First-principles data

| compound | space group | system | theory | remark | result |
|---|---|---|---|---|---|
| non-crystalline In-Zn oxide of metal composition In:Zn = 2:1 | - | O atom (bonded to 2 In and 2 Zn; 2.52 Å from the defect) at an O vacancy holding one H (charge -1; as H on metal; the missing O was bonded to 3 In and 1 Zn; nearest metals In at 1.9 Å, In at 2.1 Å, In at 2.6 Å, Zn at 2.7 Å and In at 2.9 Å) | HSE06 on r2SCAN geometries | such values missed their lab check; a learned potential made the glass; it may ionize in a larger cell; metals trap two of the electrons, and in HSE06 such forms are almost never as stable as charge +1 | oxygen-17 quadrupolar coupling C_Q 3.14 MHz |
| gaseous Cu(hfac)2 | - | name: bis(hexafluoroacetylacetonato)copper | r2SCAN-D4//ωB97X-D3(BJ) | not checked against measurements; a ground state's spin is unsure | adiabatic IP 9.27 eV |
| product complex for the gas-phase ligand-exchange reaction MoF6 + In(CH3)3 → Mo(CH3)F5 + In(CH3)2F | - | S = 0 | ωB97X-D3(BJ) | - | scissile Mo–F bond distance 2.05 Å; Mo-F Mayer bond order (bond broken by the reaction) 0.53; scissile In–C bond distance 4.57 Å; In-C Mayer bond order (bond broken by the reaction) 0.00; r_Mo–C (bond formed during the reaction) 2.13 Å; Mo-C Mayer bond order (bond formed by the reaction) 1.10 |
| Ga2O3 in the amorphous phase | - | O atom (bonded to 2 Ga; 2.78 Å from the defect) at interstitial H (charge -1; as H on metal; nearest metals Ga at 1.6 Å, Ga at 2.0 Å, Ga at 3.1 Å, Ga at 3.6 Å and Ga at 3.6 Å) | r2SCAN | such values missed their lab check; a learned potential made the glass; usually not the lowest form at this charge; the sign means little, as η is near 1 | oxygen-17 quadrupolar coupling C_Q -4.70 MHz; asymmetry parameter η of the electric field gradient tensor 0.90 |
| 4H-silicon carbide | P6_3mc, hexagonal | complex of germanium incorporated on the silicon sublattice and a vacancy on the silicon sublattice, both defect sites at hexagonal (h) Si positions, net magnetization 2 μB in charge state 0 and 3 μB in charge state -1, with charge state 0 in a metastable structure | HISS | the same atoms are lower as another defect; may be a broken-symmetry spin state; the pair isn't bound at some charges; such barriers missed their lab check, and real ones can be far lower | classical activation energy for hole capture at charge -1, from the CC diagram 2.19 eV; ΔEb for h⁺ capture (Marcus), initial charge state -1 2.16 eV |
| non-crystalline In-Zn oxide of metal composition In:Zn = 5:1 | - | O atom (bonded to 3 In; 1.79 Å from the defect) at interstitial H (charge -1; as a hydroxyl; nearest metals Zn at 2.5 Å, In at 2.6 Å, In at 2.9 Å, In at 2.9 Å and In at 3.0 Å) | r2SCAN | such values missed their lab check; a learned potential made the glass; it may ionize in a larger cell; metals trap two of the electrons, and in HSE06 such forms are almost never as stable as charge +1 | oxygen-17 quadrupolar coupling C_Q 3.78 MHz; asymmetry parameter η of the electric field gradient tensor 0.60 |
| Rh(111) (clean surface) | - | surface Rh atom (bonded to H and 9 Rh, and to C of the adsorbate; 0.1 Å above the adsorbate-free surface's top heavy atom) beside the adsorbed product of the step AlMe3 → AlMe2* + Me*, areal coverage of 1.01 per square nanometer | PBEsol ΔSCF on r2SCAN+rVV10 geometries | its lab check passed, but had no case like this; the product may have lower forms | Rh 3d5/2 core-level binding energy (CLBE, Fermi-level reference, aligned to one measured peak) 307.04 eV; Rh 3d5/2 BE shift from the substrate signal -0.18 eV |
| bulk ZnF2 crystal | P42/mnm | etch reaction ZnF2(s) + CH3CN(g) → ZnF2(CH3CN)(g) | ωB97M-V//r2SCAN+rVV10 | only r2SCAN+rVV10 has a lab check's verdict | overall reaction energy per atom removed 2.08 eV |
| a shorted capacitor of polar (Pca21) ZrO2 (001) between W(110) electrodes | - | 8 cation planes thick, bcc W strained to fit the film, abrupt single-domain model, polarization counted from cubic fluorite, with 1/2 O removed and 1/2 F added for each outermost cation at its top interface, polarized away from the top interface, at the interface that the polarization points away from | r2SCAN+rVV10 | not checked against measurements | surface density of contacts between the film's Zr and the electrode's W 22.5 per nm²; minimum d(Zr–W) across the interface (film Zr, electrode W) 2.96 Å; average Zr(film)–W(electrode) bond length 3.49 Å |
| aqueous-phase reaction Si(SiH3)(SnH3)(OH)-SiH3 + HF2⁻ (Si–Si cleavage, SiGeSn cluster model) | - | microsolvated by 3 extra waters, 1 mol/L etchant, associative route | PBE0-D3(BJ)/SMD//B3LYP-D4 | this method missed its lab check | Gibbs free energy of the first intermediate (adduct) relative to the separated reactants at 25 °C 27.6 kJ/mol; ΔG(IM2) relative to isolated reactants (bond cleaved, new group on central atom, T = 25 °C) 75.7 kJ/mol; TS3 free energy referenced to the free reactants (H transfer, 25 °C) 75.8 kJ/mol; Gibbs free energy of the product complex relative to the separated reactants at 25 °C -58.0 kJ/mol |
| Cl on O's site in amorphous In-Ga-Zn oxide (In:Ga:Zn = 1:1:2) | - | at an O site originally bonded to Zn at 1.93 Å, Zn at 2.01 Å, In at 2.08 Å, Zn at 2.11 Å | DD-PBE0 | a learned potential made the glass; not checked against measurements; one site in one model; one of its charges may have a lower form; the ion has left its site, so it's more like an interstitial near a neutral vacancy; includes a lasting rearrangement of the glass | transition level (+/-) below Ec 0.02 eV |
| perovskite SrTiO3/CaZrO3 (111) superlattice | - | 3+1 cation planes per period, relaxed, R3 (#146), axes of the pseudocubic cell with a ≤ b ≤ c | r2SCAN+rVV10 | this method missed its lab check; the cell is polar, so this may be a frozen ferroelectric's response; omits the quantum motion that keeps real SrTiO3 non-polar | soft-mode fraction of the ionic dielectric constant along c 0.29 |
| elementary step H2O* + I* → HI* + OH* on Co/Si-terminated CoSi2(110) | - | - | harmonic transition-state theory on rev-vdW-DF2 | this method missed its lab check on barriers | log10 of the forward rate constant in s⁻¹ at 200 °C, per site at unit coverages 6.8; log10 of the forward rate constant in s⁻¹ at 300 °C, per site at unit coverages 7.6; log10 of the forward rate constant in s⁻¹ at 400 °C, per site at unit coverages 8.2; log10 of the backward rate constant in site⁻¹ s⁻¹ at 300 °C and unit coverages 11.1 |
| amorphous 2:3:1 indium-gallium-zinc oxide | - | O atom (bonded to 1 In and 2 Ga at 1.81 to 2.20 Å), undefected host, quenched structure no. 4 | r2SCAN | such values missed their lab check; a learned potential made the glass | oxygen-17 quadrupolar coupling C_Q 5.48 MHz; asymmetry parameter η of the electric field gradient tensor 0.34 |
| monoclinic zirconia | - | complex of gallium incorporated on the zirconium sublattice and nitrogen incorporated on the oxygen sublattice, charge +3, spin 1/2, on the O site with 3 Zr at a mean 2.09 Å, about C1 symmetry, nucleus: O with 1 N at 1.35 Å and 2 Zr at 2.19 to 2.31 Å, 1.35 Å from the atom with the most spin | HSE06 | - | isotropic hyperfine interaction with the oxygen-17 nucleus -11.7 MHz; ¹⁷O dipolar hyperfine coupling T (A∥ = a_iso + 2T) -22.1 MHz; ¹⁷O quadrupole coupling constant -12.9 MHz; ηQ 0.55; Voronoi atomic spin population ρ 0.117 electrons; l = 0 projected spin population in the atom's PAW sphere 0.002 electrons |
| amorphous Ga-Zn oxide (Ga:Zn = 5:1) | - | O atom (bonded to 2 Ga and 1 Zn; 3.44 Å from the defect) at an O vacancy (charge +2; the missing O was bonded to 2 Ga and 1 Zn; nearest metals Ga at 2.0 Å, Ga at 2.1 Å, Zn at 2.5 Å, Ga at 3.6 Å and Zn at 3.7 Å) | HSE06 on r2SCAN geometries | such values missed their lab check; a learned potential made the glass | oxygen-17 quadrupolar coupling C_Q 5.84 MHz |